DFT results

Task: estimate the r2SCAN result for Sc3Tc8Zr (11-20) (space group No. 156).
Answer: workfunction 4.12 eV

Task: estimate the r2SCAN result for Ca2N4NbTa (111) (space group No. 10).
Answer: workfunction 1.74 eV

Q: What does r2SCAN give for LaLiMg2 (010) (space group No. 63) (alternate slab termination)?
A: The workfunction is 2.70 eV.

Q: What does r2SCAN give for the (310) surface of B2 RuAl (space group Pm-3m)?
A: The workfunction is 4.18 eV.